First-principles data

According to r2SCAN ΔSCF on HSE06 geometries, a Ga atom (bonded to 1 O at 2.04 Å and 3 As at 2.42 to 2.49 Å; 2.4 Å from the defect's centre; 1.1 Å into the GaAs from the interface) at an As dangling bond (backed by three Ga) (charge -1; 0.7 Å into the GaAs from the interface) in a stack of HfO2 on GaAs(110) (remark: atoms' shifts narrowly missed their lab check; one small model of the interface) has a Ga 2p core-level shift relative to the mean binding energy inside defect-free GaAs of -0.16 eV.